First-principles data

[PBEsol] TaGeP (No. 129) (remark: without LO-TO splitting): highest optical phonon frequency at Γ = 358 cm-1
[HSE06] AlBN2 (No. 31), +2% (100) biaxial strain: calculated electronic band gap = 5.36 eV
[rVV10] MoGaOBr4 (C2), on the lattice of MoGaOCl4: calculated electronic band gap = 0.00 eV
[r2SCAN] δ-Ni2Al3: heat of formation = -0.64 eV atom⁻¹; vs observed: formation enthalpy -283 kJ/mol (δ, 298 K)
[HISS+SOC] ZnAu2Sn (Fm-3m): V/N = 18.6 Å³ per atom
[PET-OMat-S (machine-learned potential)] intermetallic LuRuIrGa2 (No. 119): Voigt–Reuss–Hill shear modulus = 22.43 GPa, E_VRH = 63.64 GPa, single-crystal elastic constant C11 = 186.1 GPa, single-crystal elastic constant C12 = 98.05 GPa, single-crystal elastic constant C13 = 104.3 GPa, single-crystal elastic constant C33 = 186.1 GPa
[PBEsol+D3(BJ)] ordered In0.25Ga0.25Al0.5N (No. 111), +1% (001) biaxial strain: V/N = 11.8 Å³ per atom
[PET-OMat-S (machine-learned potential)] gallium aluminum nitride (GaAl2N3) (No. 119): directionally averaged lattice thermal conductivity κ_L at 300 K = 112.2 W/mK, lattice thermal conductivity κ_⊥ (normal to c) at 300 K = 130.9 W/mK, orientation-averaged phonon thermal conductivity at 300 K for isotopically pure material = 117.5 W/mK
[MS0] HgBeGe2P4 (No. 82) (remark: doubtful): electron effective mass = 0.30 m_0
[SCAN] intermetallic CoRh2Pt (No. 119): DOS near E_F (about ±0.2 eV) = 1.105 states/eV per atom, average Fermi velocity = 3.124 10⁵ m/s, degree of spin polarisation around E_F = -18.15 %, highest spin moment of any atom = 2.164 Bohr magnetons
[r²SCAN+D3(BJ)] Zn3Ca2SSe4 (No. 160): hole effective mass (harmonic mean over directions) = 0.510 m_0
[PBEsol] Cu4S3O (No. 121), under 2.5 GPa pressure: V/N = 15.0 Å³ per atom
[r2SCAN] calcium silver aluminum germanide (CaAgAl4Ge2) (No. 166): heat of formation = -0.30 eV atom⁻¹
[r2SCAN] intermetallic CrMoCo8 (No. 83) (remark: doubtful): theoretical density = 8.962 g/cm^3, average nearest-neighbor distance ⟨d_NN⟩ = 2.475 Å, lattice constant a = 5.732 Å, c lattice constant = 3.493 Å, average distance from the Co site to its 12 nearest neighbors = 2.531 Å
[MACE-MPA-0 (machine-learned potential)] intermetallic V4In3 (No. 191) (remark: not the ground state): Voigt–Reuss–Hill shear modulus = 29.52 GPa, E_VRH = 79.50 GPa, single-crystal elastic constant C11 = 141.2 GPa, single-crystal elastic constant C12 = 93.76 GPa, single-crystal elastic constant C13 = 43.18 GPa, single-crystal elastic constant C33 = 141.2 GPa
[PET-OMat-S (machine-learned potential)] lanthanum scandium selenide (LaScSe2) (No. 123): B_0 = 68 GPa